{"formula": "the reaction HF* → F* + H* on Ru(0001) precovered with 3.9 CO per nm²", "case": "1.02 nm² cell", "xc": "rev-vdW-DF2", "remark": "this method missed its lab check on clean surfaces' barriers", "activation energy from the adsorbed reactant [eV]": 0.56, "reverse Ea relative to isolated adsorbed products [eV]": 1.12}